Simulation summary

SevenNet-0 (machine-learned potential) predicts that TaAs (#109) has a B0 of 161 GPa. PET-OMat-S (machine-learned potential) predicts that Ge₃Sn₃N₈ (#174) has a B0 of 93 GPa. MACE-MPA-0 (machine-learned potential) gives Sn₄SSeTe₂ (#12) a B0 of 43 GPa. MACE-MPA-0 (machine-learned potential) gives alpha-GaN (on the lattice of AlN) a B0 of 226 GPa. In the lab, unstrained GaN (hexagonal, P63mc) shows a bulk modulus of 188 GPa. MACE-MPA-0 (machine-learned potential) predicts that In₃GaAs₄ (#156) has a B0 of 53 GPa. optB88-vdW predicts that Pd (#225) has a B0 of 175 GPa. Experimentally, Pd (Fm-3m) has a bulk modulus of 182 GPa (293 K). MEAM (force field) predicts that Mn₃Fe₂Ni (#25) has a B0 of 153 GPa. SevenNet-0 (machine-learned potential) predicts that TaW₂Mo (#10) has a B0 of 262 GPa. PBEsol predicts that ScH₂Cl (#191) has a B0 of 74 GPa. PBEsol predicts that InAlAsBi (#160) has a B0 of 49 GPa. LDA gives Ga₂AlP₃ (#156) a B0 of 92 GPa. LDA predicts that B₂TaNbO₈ (#119) has a B0 of 302 GPa. PET-OMat-S (machine-learned potential) gives CsBa₂PCl₂ (#187) a B0 of 23 GPa. PBEsol predicts that RuAl (Pm-3m) (on the lattice of CoAl) has a B0 of 419 GPa. PET-MAD-S 1.6 (machine-learned potential) predicts that cubic perovskite CsZnF₃ has a B0 of 76 GPa. PET-OMAD-S (machine-learned potential) gives K3P (P63/mmc) (on the lattice of K3As) a B0 of 11 GPa.